First-principles data

BiS2 (Cmc2_1, #36) by r2SCAN+rVV10 -> mass per unit volume 6.31 g/cc, energy above the lowest-energy combination of other phases 22 meV/atom, cohesive energy per atom 3.26 eV/atom
Ni5Mg5Sb2 (R-3m, #166) by the learned potential PET-OMATPES, at its own relaxed structure and not DFT's -> volume V after geometry optimisation with a machine-learned force field 17.13 Å³ per atom, MLIP formation energy (MLIP-relaxed structures) -0.128 eV/atom, MLIP energy above competing phases (MLIP-relaxed structures) 179 meV/atom
Mn7O8(PO4) (I41/acd) by r2SCAN+U -> mass per unit volume 4.71 g/cc, energy above the lowest-energy combination of other phases -13 meV/atom, density of states at the Fermi level 0.25 per eV per atom
GaY3O6 (Ia-3, #206), spin-restricted by r2SCAN+U -> V/N 13.6 Å³ per atom
La4Ti2O9 (P2/c) by r2SCAN+U -> V/N 13.6 Å³ per atom
Ga2SnO3 (P21/m) by r2SCAN+rVV10 -> total magnetic moment per atom 0.00 μB per atom
Mn2LaPN (Cmcm, #63) by r2SCAN -> heat of formation -1.10 eV/atom
beta-W-type InNb3 by r2SCAN -> mass per unit volume 8.75 g/cc, energy above the lowest-energy combination of other phases 33 meV/atom, cohesive energy per atom 5.48 eV/atom, density of states at the Fermi level 1.62 per eV per atom
NbRh2NaO6 (R3, #146) by r2SCAN -> heat of formation -1.77 eV/atom
Be4VO5 (P3m1) by r2SCAN+U -> V/N 7.5 Å³ per atom
Ge2TcO6 (P1, #1) by r2SCAN -> V/N 9.9 Å³ per atom
BaFe2TiO6 (C2/m) by r2SCAN+U -> largest local moment 3.88 Bohr magnetons, saturation magnetization 0.00 T, energy by which FM order is favored over the best competing order -115 meV per magnetic atom
Co2NiZnGa2 (P-3m1) by r2SCAN -> energy lowering from the most stable collinear to a spiral spin structure 0.0 meV per magnetic atom, twist rate of the spin spiral 0 ° per nm, deviation from collinearity of the nearest mutually rotated spins in the spin spiral 0.00 °, fractional lowering of the spin-twist energy by competing exchange 15 %
TaRuHfO7 (P2/c, #13) by r2SCAN+rVV10 -> mass per unit volume 8.21 g/cc, energy above the lowest-energy combination of other phases 40 meV/atom, cohesive energy per atom 6.76 eV/atom
Ni2Pd3Au (Amm2) by r2SCAN (remark: the magnetic order is undecided) -> largest local moment 1.02 Bohr magnetons, saturation magnetization 0.36 T, magnitude of the spin polarization at the Fermi level 73 %, energy by which FM order is favored over the best competing order 10 meV per magnetic atom
BiAuSc2O6 (C2/m) by r2SCAN+rVV10 -> V/N 13.1 Å³ per atom